ZnAu2Ti (P4/mmm, no. 123) / PBEsol / near-Fermi-level density of states (DOS, window half-width ≈ 0.2 eV) 0.794 states/eV per atom / avg. Fermi velocity vF 4.793 10⁵ m/s / Voigt–Reuss–Hill shear modulus 34.87 GPa / modulus of elasticity (Hill average) 97.12 GPa / single-crystal elastic constant C11 161.9 GPa / single-crystal elastic constant C12 146.6 GPa
VS2 (R3m), -3.6% uniaxial strain along [1-100] / r2SCAN+rVV10 / near-Fermi-level density of states (DOS, window half-width ≈ 0.2 eV) 0.180 states/eV per atom / avg. Fermi velocity vF 1.634 10⁵ m/s / spin polarization near the Fermi level -64.06 % / highest spin moment of any atom 0.936 μB / E(ε) − E(0) 12.18 meV/atom / uniaxial stress σ (positive in tension) -6.141 GPa